DFT results

tetragonal ZrAgGe2 (P4/nmm)
functional: PBEsol
bulk modulus: 122 GPa

trigonal BaTiAs2O8 (P-3m1)
functional: PET-OMAD-S (machine-learned potential)
bulk modulus: 66 GPa